DFT results

Within DFT-r2SCAN, InAlSc6N8 in Pmm2 is found to have a density of 4.828 g/cm³, a mean distance to the nearest neighbour of 2.204 Å, a lattice constant a of 3.158 Å, a lattice constant b of 4.503 Å, a lattice constant c of 12.67 Å and a mean distance from In to its 6 nearest neighbours of 2.313 Å.
Within DFT-PBE, Ti2ZrHfO8 in P-4m2 is found to have a density of 6.335 g/cm³, a mean distance to the nearest neighbour of 1.988 Å, a lattice constant a of 3.509 Å, a lattice constant c of 10.51 Å, a mean distance from Zr to its 4 nearest neighbours of 2.019 Å and a mean distance from Ti to its 4 nearest neighbours of 1.962 Å.